optB88-vdW//r2SCAN+rVV10 gives the reaction Ru(tmm)(CO)3 → Ru(CO)3* + tmm* (Ru(tmm)(CO)3 = tricarbonyl(trimethylenemethane)ruthenium) at a full inhibitor layer of butanoic acid (bound by nPrCOOH → C4H7O2* + ½ H2; 6.1 per nm²), less one molecule per cell, on bare Cu(111) slab (surface cell area 1.48 nm²) (remark: not checked against measurements; an unconfirmed saddle; the inhibitors move aside, over an unknown barrier) a transition-state energy (relative to the separated reactants) of 1.87 eV, an activation barrier (from the adsorbed state) of 2.41 eV and a shift of the transition-state energy by the inhibitor (inhibited less uninhibited surface, each at its best site) of 1.97 eV.

ωB97M-V//r2SCAN+rVV10 gives the reaction [C6H6N]* + Ru(tmm)(CO)3 → [C6H6N]Ru(tmm)(CO)2* + CO (Ru(tmm)(CO)3 = tricarbonyl(trimethylenemethane)ruthenium) at a full inhibitor layer of aniline (bound by aniline → C6H6N* + H*; 1.7 per nm²) on bare noncrystalline HfO₂ (surface cell area 1.19 nm²) (remark: not checked against measurements; an unconfirmed saddle; one patch of a glass that a learned potential made) a transition-state energy (relative to the separated reactants) of 1.26 eV and an activation barrier (from the adsorbed state) of 2.10 eV.

r2SCAN+rVV10 gives the reaction Ru(dmpd)* + H2 → RuH(dmpd)* + H* (with that H on an atom that held the fragment) on hydroxylated monoclinic ZrO2(-111), with 4.5 bridging OH per nm², carrying the product of O-H* + Ru(dmpd)2 → O-Ru(dmpd)* + Hdmpd (1.33 nm² cell) (remark: not checked against measurements; the precursor's own reaction is doubtful) a transition-state energy (relative to the separated reactants) of 0.41 eV and a reaction energy (from the separated reactants to the adsorbed products) of -0.46 eV.

optB88-vdW//r2SCAN+rVV10 gives the reaction [C3H3N2]* + Ru(EtCp)2 → EtCp* + [C3H3N2]Ru(EtCp)* (Ru(EtCp)2 = bis(ethylcyclopentadienyl)ruthenium) at a full inhibitor layer of imidazole (bound by imidazole → C3H3N2* + ½ H2; 3.9 per nm²) on pristine TiN(100) (surface cell area 1.78 nm²) (remark: not checked against measurements; from a constrained structure, not a true saddle; other bonds change too) a transition-state energy (relative to the separated reactants) of 0.54 eV and an activation barrier (from the adsorbed state) of 1.68 eV.

rev-vdW-DF2//r2SCAN+rVV10 gives the reaction HfCl4 → HfCl4* (between the inhibitors) at a full inhibitor layer of (dimethylamino)trimethylsilane (bound by SiMe3(NMe2) → SiC5H14N* + ½ H2; 2.2 per nm²) on bare Ru(10-10) slab (surface cell area 0.92 nm²) (remark: not checked against measurements; its electronic state is in doubt; r2SCAN+rVV10's magnetism here may be an artefact; the top may be a constrained point on the way into the layer) a transition-state energy (relative to the separated reactants) of -0.27 eV and an activation barrier (from the adsorbed state) of 0.44 eV.

r2SCAN+rVV10 gives the reaction MoCl5 → MoCl4* + Cl* on amorphous Al₂O₃ bearing 7.2 fluorine atoms per square nanometer (surface cell area 1.11 nm²) (remark: this method missed its lab check on barriers; one patch of a glass that a learned potential made; the saddle may be that of another motion; the slab has a lower form) a transition-state energy (relative to the separated reactants) of -0.33 eV.

r2SCAN+rVV10 gives the reaction HfCp(NMe2)3 → Hf(C5H5)(NMe2)2* + NMe2* (HfCp(NMe2)3 = (cyclopentadienyl)tris(dimethylamido)hafnium) at a full inhibitor layer of 1-octanethiol (bound by OctSH → C8H17S* + ½ H2; 6.1 per nm²) on bare W(110) slab (surface cell area 1.48 nm²) (remark: not checked against measurements; a structure isn't fully relaxed; a surface atom is drawn up, over an unknown barrier; from a constrained structure, not a true saddle) a transition-state energy (relative to the separated reactants) of 10.99 eV, an activation barrier (from the adsorbed state) of 11.49 eV and a shift of the transition-state energy by the inhibitor (inhibited less uninhibited surface, each at its best site) of 13.96 eV.

HSE06-D3(BJ)//r2SCAN+rVV10 predicts that the reaction [C9H21NO3Si]H* + Ru(EtCp)2 → [C9H21NO3Si]Ru(EtCp)* + EtCpH (Ru(EtCp)2 = bis(ethylcyclopentadienyl)ruthenium) at a full inhibitor layer of (3-aminopropyl)triethoxysilane (bound by APTES → SiC9H22NO3* + H*; 1.7 per nm²) on amorphous Si₃N₄ film surface with NH₂ and NH site densities of 4.3 and 4.3 nm⁻², respectively (surface cell area 1.16 nm²) (remark: not checked against measurements; a spectator ligand has slipped on or left its metal; an unconfirmed saddle; its edge-sharing tetrahedra may be unusually reactive; one patch of a glass that a learned potential made; the reference layer relaxed to a lower form; the slab has a lower form) has a transition-state energy (relative to the separated reactants) of 3.05 eV and an activation barrier (from the adsorbed state) of 3.96 eV.

r2SCAN+rVV10 predicts that the reaction Hf(NMe2)4 → C8H23HfN4* + H* (by C-H scission, on the surface's metal atoms; Hf(NMe2)4 = tetrakis(dimethylamido)hafnium) at a full inhibitor layer of aniline (bound by aniline → C6H6N* + ½ H2; 3.9 per nm²), less one molecule per cell, on distorted bare cubic TaN(100) surface (surface cell area 1.54 nm²) (remark: not checked against measurements; from a constrained structure, not a true saddle; its electronic state is in doubt; the ideal slab's distortion is peculiar to this cell) has a transition-state energy (relative to the separated reactants) of -0.03 eV and a shift of the transition-state energy by the inhibitor (inhibited less uninhibited surface, each at its best site) of 3.39 eV.

r2SCAN+rVV10 gives the reaction RuCp2 → Ru(C5H5)* + C5H5* (RuCp2 = bis(cyclopentadienyl)ruthenium) on bare Co(0001) slab (surface cell area 0.84 nm²) (remark: this method missed its lab check on barriers; a higher saddle may lie on the way; crowded by its periodic images) a transition-state energy (relative to the separated reactants) of -0.60 eV.

HSE06-D3(BJ)//r2SCAN+rVV10 gives the reaction SiMe2(NMe2)2 → SiMe2(NMe2)* + NMe2* (SiMe2(NMe2)2 = bis(dimethylamino)dimethylsilane) on (0001) surface of wurtzite CoO bearing 5.7 bridging OH groups per square nanometre, representing cobalt native oxide (surface cell area 1.40 nm²) (remark: r2SCAN+rVV10 missed its lab check on barriers) a transition-state energy (relative to the separated reactants) of -0.15 eV.

ωB97M-V//r2SCAN+rVV10 gives the reaction O-[C3H9Si]* + Ni(dmap)2 → O-Ni(dmap)* + [C3H9Si]dmap (Ni(dmap)2 = bis(1-dimethylamino-2-propoxo)nickel) at a full inhibitor layer of (dimethylamino)trimethylsilane (bound by SiMe3(NMe2) + H* → SiC3H9* + C2H7N; 0.7 per nm²) on amorphous SiO₂ with a methylated surface, used as a model of SiOCH, having 2.8 Si-CH₃ and 1.4 OH per square nanometer (surface cell area 1.45 nm²) (remark: not checked against measurements; an unconfirmed saddle; one patch of a glass that a learned potential made; the slab may have a lower form) a transition-state energy (relative to the separated reactants) of 1.04 eV and an activation barrier (from the adsorbed state) of 2.05 eV.